Calculated properties

crystal; functional; remark; wavenumber of the lowest-lying optical phonon at the Brillouin zone centre (negative if imaginary) [cm-1]
Heusler MnCo2Ge; HISS; doubtful; 170.0